DFT results

Formula	Symmetry	Case	Theory	Result
BaFe2SnO6	P4/mmm	-	PET-OMat-S (machine-learned potential)	second-order elastic constant C44 67.31 GPa
As1 Co1 Tb1	P63/mmc, #194	-	PBE	lattice parameter a 4.030 Å; lattice constant c 15.76 Å
P2 Pd1 Zr1	P4/nmm, #129	-	PBE	formation energy per atom -0.84 eV/atom
Pd1 Si2 Ti1	Pmc21, #26	-2.4% uniaxial strain along [001]	PBEsol	lattice parameter a 3.770 Å; cell parameter along the b axis 4.782 Å; lattice constant c 6.367 Å; density ρ 6.090 g/cm3; average nearest-neighbor distance 2.443 Å; shortest bond length from Ti to its first coordination sphere 2.449 Å